Computed values

a wurtzite-phase Al0.67Sc0.33N (0001) layer between two grounded Ti-terminated TiN (111) contacts (8 cation planes thick, ordered alloy with zigzag chains of the rarer cation, rock-salt TiN strained to fit the film, single domain, with 1/3 O added for each outermost cation at its top interface, polarized away from the top interface) was studied in r2SCAN+rVV10 (remark: not checked against measurements; the electrode is strained by up to 5.6%; an interface reacted; includes any change in the interface's reconstruction), where its uncorrected change in energy on oxygen uptake by the stoichiometric interface, with O2 at 0 K as reference equals -4.42 eV per O added.
Within PBEsol with a finer k-mesh on r2SCAN+rVV10 geometries, a shorted capacitor of polar (Pca21) ZrO2 (001) between Ti-ended TiN(111) electrodes (8 cation planes thick, rock-salt TiN strained to fit the film, abrupt single-domain model, polarization counted from cubic fluorite, with 1 O added for each outermost cation at its top interface, polarized away from the top interface) (remark: not checked against measurements; includes any change in the interface's reconstruction) is found to have an uncorrected change in energy on oxygen uptake by the stoichiometric interface, with O2 at 0 K as reference of -4.88 eV per O added.